Calculated properties

According to LDA (VWN), L12 Fe3Pd (remark: doubtful) has a mean Fermi velocity ⟨v_F⟩ of 2.802 10⁵ m/s.
At the PBE level, CdV2Sc2Mg (Cmmm, orthorhombic) ((001) in-plane biaxial strain of +0.8%) shows a density of states within about 0.2 eV of the Fermi energy of 0.692 states/eV per atom, an energy difference ΔE with respect to the unstrained lattice of 0.421 meV/atom and a mean in-plane stress (negative in compression) of 0.561 GPa.